Simulation summary

crystal  system  method  remark  result
conversion of adsorbed CHCHCHCHCH and adsorbed oxygen into adsorbed CHCHCHCHC and adsorbed OH on Co(0001)  -  r2SCAN+rVV10//rev-vdW-DF2  not checked against measurements  energy change of the surface reaction, each species adsorbed on its own 0.24 eV
amorphous HfO2 with 6.7 OH per nm²  reaction O-H* + Hf(MeCp)2Me(OMe) → O-Hf(MeCp)2(OMe)* + CH4 (Hf(MeCp)2Me(OMe) = methoxo(methyl)bis(methylcyclopentadienyl)hafnium) at a full inhibitor layer of butylphosphonic acid (bound by BuPO3H2 + OH* → PC4H10O3* + H2O; 3.3 per nm²), less one molecule per cell,, 1.19 nm² cell  optB88-vdW//r2SCAN+rVV10  not checked against measurements; a product has no bond to the surface, and might desorb; a surface atom is drawn up, over an unknown barrier; one patch of a glass that a learned potential made  ΔE, separated reactants → adsorbed products -1.96 eV
conversion of adsorbed CCCH2CH(O)O and adsorbed oxygen into adsorbed CCCHCH(O)O and adsorbed OH on W(110)  -  rev-vdW-DF2  not checked against measurements  energy change of the surface reaction, each species adsorbed on its own 1.43 eV
amorphous Ta2O5 surface with an OH density of 4.7 nm⁻²  reaction Ru(chd)(CO)3 → Ru(chd)(CO)2* + CO (Ru(chd)(CO)3 = tricarbonyl(1,3-cyclohexadiene)ruthenium), surface cell area 1.27 nm²  optB88-vdW//r2SCAN+rVV10  not checked against measurements; one patch of a glass that a learned potential made; the slab has a lower form  ΔE, separated reactants → adsorbed products 0.05 eV; reaction energy from the separated reactants to the separated products 0.26 eV; energy of desorption of the volatile product 0.22 eV
*SiF2I → *SiFI + *F on the Ni/Si-terminated NiSi(111) facet  -  optB88-vdW//rev-vdW-DF2  not checked against measurements; the surface itself rearranges; an adsorbate has partly split  energy change of the surface reaction, each species adsorbed on its own -0.38 eV
elementary step NCCN* → 2CN* on the Rh(111) surface  -  r2SCAN+rVV10//rev-vdW-DF2  not checked against measurements; the slab's lower magnetic state isn't used  energy change of the surface reaction, each species adsorbed on its own -0.94 eV
bare TiN(100)  reaction Ru(tmm)(CO)3 → Ru(tmm)(CO)2* + CO* (Ru(tmm)(CO)3 = tricarbonyl(trimethylenemethane)ruthenium) at a full inhibitor layer of thiophene (bound by thiophene → C4H3S* + ½ H2; 3.9 per nm²), less one molecule per cell,, 1.78 nm² cell  r2SCAN+rVV10  not checked against measurements  ΔE, separated reactants → adsorbed products -0.08 eV
elementary step SiClCH3* → SiCH3* + Cl* on the Si-terminated (210) surface of TiSi (cell with b < c < a)  -  optB88-vdW//rev-vdW-DF2  not checked against measurements  energy change of the surface reaction, each species adsorbed on its own 0.15 eV
hydrogen-covered Ge0.875Sn0.125 (001) surface with 2×1 periodicity, apart from the reaction site, with in-plane lattice constrained to germanium (ε = −1.9%)  reaction Cl* + H* → HCl(g) (recombinative desorption) at the two atoms of one dimer (Ge-Cl and Ge-H), 2.56 nm² supercell  r2SCAN+rVV10  not checked against measurements; one random arrangement of the alloy  net reaction energy to the desorbed, separated products 1.96 eV; pre-desorption reaction energy (to adsorbed products) 1.75 eV; energy required to desorb the gaseous product 0.22 eV
hydroxylated bixbyite In2O3(111) with 3.4 bridging OH/nm²  reaction OH* + CF3COOH → O2CCF3* + H2O (surface group's replacement), 1.78 nm² supercell  ωB97M-V//r2SCAN+rVV10  not checked against measurements; the product isn't quite the equation's  reaction energy from separated reactants to separated products -1.06 eV; energy of the adsorbed products relative to the separated reactants, before desorption -2.00 eV; energy required to desorb the gaseous product 0.94 eV
the reaction RuCl(CO)2* → RuCl(CO)* + CO* on Ru/Si-terminated CsCl-type RuSi(110)  -  r2SCAN+rVV10//rev-vdW-DF2  this method puts whole depositions too far uphill  energy change of the surface reaction, each species adsorbed on its own -0.10 eV
elementary step CC(O)CCO* → 2CCO* on the Mo(321) surface  -  RPBE//rev-vdW-DF2  not checked against measurements  energy change of the surface reaction, each species adsorbed on its own -0.49 eV
hydrogen-terminated Si(110) surface  reaction SiHSiH3(g) + H* → SiH2(SiH3)* (insertion in a surface bond) at a surface Si atom, 1.25 nm² supercell  ωB97M-V//r2SCAN+rVV10 with a CCSD(T) cluster correction  not checked against measurements; a structure isn't fully relaxed  reaction energy from separated reactants to product -2.77 eV
a-Si3N4 with an areal density of 4.3 per nm² for NH2 and 4.3 per nm² for NH  reaction [C5H7O2]* + Ru(tmm)(CO)3 → [C5H7O2]Ru(tmm)(CO)2* + CO (Ru(tmm)(CO)3 = tricarbonyl(trimethylenemethane)ruthenium) at a full inhibitor layer of acetylacetone (enol) (bound by Hacac + NH2* → C5H7O2* + NH3; 3.4 per nm²), less one molecule per cell,, surface cell area 1.16 nm²  optB88-vdW//r2SCAN+rVV10  not checked against measurements; its edge-sharing tetrahedra may be unusually reactive; one patch of a glass that a learned potential made; the slab has a lower form  ΔE, separated reactants → adsorbed products 0.33 eV; reaction energy from the separated reactants to the separated products 0.58 eV
amorphous Al2O3 surface with an OH density of 7.2 nm⁻²  reaction O-H* + HfCp2Me2 → O-Hf(C5H5)Me2* + CpH (HfCp2Me2 = bis(cyclopentadienyl)dimethylhafnium), surface cell area 1.11 nm²  optB88-vdW//r2SCAN+rVV10  not checked against measurements; one patch of a glass that a learned potential made; the slab has a lower form  ΔE, separated reactants → adsorbed products -1.55 eV; reaction energy from the separated reactants to the separated products -0.71 eV; reaction energy from the separated reactants to the separated products, with the surface annealed -0.89 eV; energy of desorption of the volatile product 0.85 eV
the reaction AlCl2F* → AlClF* + Cl* on Al-terminated γ-TiAl(110)  -  RPBE//rev-vdW-DF2  this method puts whole depositions too far uphill  energy change of the surface reaction, each species adsorbed on its own 0.21 eV
amorphous SiO2 surface with 4.1 fluorine atoms per square nanometer  etch step (*O)2SiF2 + HF(g) + NH3(g) → (*O)SiF3 + *OH + NH3(g) (HF breaking the Si-O back bond, with NH3 as the proton's relay), Si site with initial bond lengths Si-F 1.56, 1.58 Å and Si-O 1.60, 1.61 Å, breaking the 1.61 Å bond, 1.45 nm² cell  RPBE//r2SCAN+rVV10  not checked against measurements; one patch of a glass that a learned potential made; one site of one small amorphous model; the surface is metastable, as it has a lower form  reaction energy from separated reactants to separated products -0.11 eV; reaction energy before product desorption (relative to isolated reactants) -0.50 eV; E_des of the gaseous product 0.39 eV
CH3CH(a) → CH3(a) + CH(a) on the ruthenium (10-11) surface  -  RPBE//rev-vdW-DF2  not checked against measurements  energy change of the surface reaction, each species adsorbed on its own -0.65 eV
elementary step SiF4* + * → SiF3* + F* on Mo3Si(110) with Si termination  -  RPBE//rev-vdW-DF2  not checked against measurements  energy change of the surface reaction, each species adsorbed on its own -0.26 eV
loss of the cyclo-CCHCHCHCH ligand from Ir(cyclo-CCHCHCHCH)(C2H4)2* to the Ir(111) surface, leaving Ir(C2H4)2*  -  optB88-vdW//rev-vdW-DF2  this method puts whole depositions too far uphill  energy change of the surface reaction, each species adsorbed on its own 0.60 eV
the reaction AlH(CH3)2* + RhF6* → AlH(CH3)2F* + RhF5* on Al/Rh-terminated RhAl(110)  -  optB88-vdW//rev-vdW-DF2  this method puts whole depositions too far uphill; a bond is so stretched that an adsorbate may be little more than its pieces; a pose with a barely broken bond is lower  energy change of the surface reaction, each species adsorbed on its own -3.96 eV
monoclinic ZrO2(-111), hydroxylated (4.5 bridging OH per nm²)  reaction O-H* + MoOF4 → O-MoF4(OH)*, surface cell area 1.33 nm²  r2SCAN+rVV10  not checked against measurements; other bonds change too  ΔE, separated reactants → adsorbed products -2.81 eV
reaction CuCl* → Cu* + Cl* on Al-terminated θ-CuAl2(001) precovered with 3.4 CH3CH(CH2)CH3 per nm²  supercell area of 1.46 nm²  r2SCAN+rVV10//rev-vdW-DF2  this method puts whole depositions too far uphill; the surface itself rearranges  energy change of the surface reaction, each species adsorbed on its own -0.62 eV
Si2H6* + Br* → SiH3SiH2* + HBr* on the Si-terminated (10-11) surface of hexagonal MoSi2  -  RPBE//rev-vdW-DF2  not checked against measurements; the surface itself rearranges; a bond is so stretched that an adsorbate may be little more than its pieces  energy change of the surface reaction, each species adsorbed on its own 0.64 eV